Simulation summary

Compound; Space group; System; Functional; Remark; Formation energy from the elements [eV/atom]
Ta6Co7 μ phase; -; -; MACE-MPA-0 (machine-learned potential); -; -0.24
Zn2SnAs3; Cc; -; r2SCAN; -; -0.19
TiSn4S9Se; Cm; -; PET-OMat-S+D3(BJ) (machine-learned potential); -; -0.66
Co2Si-type Pd2Sn; -; -; HSE06; doubtful: it includes the strain energy of another functional's geometry; -0.74
CaZnIn2N2; Imma; -; r2SCAN; -; -0.15
ordered Ga0.25Al0.75As0.5Sb0.5; P3m1; -; LAK; doubtful: it includes the strain energy of another functional's geometry; -0.33
Ta3NbRu5Co; Cm; -; GAM; doubtful: it includes the strain energy of another functional's geometry; -0.22
Ba2Zn3In4Sn; P-4m2; -; PBEsol; -; -0.36
CaMgCu; Pbcm; -; PBEsol; -; -0.09
FeCo4Ge; C2/m; -; PBEsol; -; -0.07
Mg3Y3Ir2Au; P-62m; -; HSE06; doubtful: it includes the strain energy of another functional's geometry; -0.72
Na5GaGe2; P2_1/m; -; HSE06; doubtful: it includes the strain energy of another functional's geometry; -0.14
Mn3Si4; I4/mmm; -; MACE-MPA-0 (machine-learned potential); -; -0.36
Ta3V2C5; C2/m; -; HSE06; doubtful: it includes the strain energy of another functional's geometry; -0.64
Sr4SnP; P4/mmm; -; MS-B86bl; doubtful: it includes the strain energy of another functional's geometry; -0.70
Ta2NbW3; Cmmm; -; HSE06; doubtful: it includes the strain energy of another functional's geometry; -0.07
PdV2S2Se4; C2/m; nanosheet, number of layers: 1; r²SCAN+SOC; doubtful: it includes the strain energy of another functional's geometry; -0.65
Zn2In3; P4/mbm; -; HSE06; doubtful: it includes the strain energy of another functional's geometry; 0.07
Ba2TaNbO6; Fm-3m; -; r2SCAN; -; -3.18
NiSeS; R-3m; nanosheet, number of layers: 1; r²SCAN+rVV10; -; -0.31
Sc4PS2; Cmcm; -; MACE-MPA-0 (machine-learned potential); -; -1.53
MgHf2Ir3; P4/mmm; -; MS0; doubtful: it includes the strain energy of another functional's geometry; -0.80
LaPtPdAl2; P4/nmm; -; r2SCAN; -; -1.08
Rb2Se5; C2/m; -; LDA; doubtful: it includes the strain energy of another functional's geometry; -0.58